r2SCAN0 run on BaRhHf7O16 (space group R3) finished: formation energy = -3.5 eV per atom
r2SCAN run on Ca2Rh3 (space group Cmce) finished: formation energy = -0.4 eV per atom
r2SCAN run on monoclinic Ag2Cd3 (space group C2/m, no. 12) finished: formation energy = 0.0 eV per atom
r2SCAN+rVV10 run on tetragonal TlDyTe4 (space group P4/nbm, no. 125) finished: formation energy = -0.8 eV per atom
r2SCAN run on orthorhombic Sc2CoSn6 (space group Cmmm, no. 65) finished: formation energy = -0.3 eV per atom
r2SCAN+rVV10 run on triclinic CoRu11O48 (space group P1, no. 1) finished: formation energy = -0.6 eV per atom
r2SCAN run on Li2Ni12P7 (space group P-6) finished: formation energy = -0.6 eV per atom
PBEsol run on cubic Ni8Pd3As4 (space group Fm-3m, no. 225) finished: formation energy = -0.3 eV per atom
HSE06 run on orthorhombic Y2HfO5 (space group Pnma, no. 62) finished: formation energy = -3.7 eV per atom
r2SCAN run on Hf2Al4C5 (space group R-3m) finished: formation energy = -0.5 eV per atom
r2SCAN run on chalcopyrite BeSiAs2 finished: formation energy = -0.3 eV per atom
r2SCAN run on Hf6Nb30C36F (space group P-4m2), no spin finished: formation energy = -0.7 eV per atom
r2SCAN run on tetragonal LaIr4Ge6 (space group I-42m, no. 121) finished: formation energy = -0.5 eV per atom
HSE06 run on monoclinic PdSe2 (space group C2/c, no. 15) finished: formation energy = -0.4 eV per atom
r2SCAN run on cubic HfTa63N64 (space group Fm-3m, no. 225) finished: formation energy = -1.0 eV per atom
r2SCAN+U+rVV10 run on Cr2Ta2O11 (space group R-3m) finished: formation energy = -2.3 eV per atom
r2SCAN+rVV10 run on monoclinic InSb3Se6 (space group P21/m, no. 11) finished: formation energy = -0.4 eV per atom
r2SCAN+rVV10 run on rhombohedral CaSn2As2 (space group R-3m, no. 166) finished: formation energy = -0.6 eV per atom
r2SCAN run on tetragonal Ti8Nb2CrSb5 (space group I422, no. 97) finished: formation energy = -0.5 eV per atom
r2SCAN+D4 run on rhombohedral BiSbTe3 (space group R3m, no. 160) finished: formation energy = -0.2 eV per atom
r2SCAN run on Hf2Zr2Co2In5 (space group Pbam) finished: formation energy = -0.4 eV per atom
r2SCAN run on hexagonal LaNi3Ge2 (space group P63/mmc, no. 194) finished: formation energy = -0.6 eV per atom
r2SCAN+rVV10 run on orthorhombic TiZn4 (space group Imma, no. 74) finished: formation energy = -0.2 eV per atom
r2SCAN run on tetragonal CaTa2Ru3 (space group P4/mmm, no. 123) finished: formation energy = -0.3 eV per atom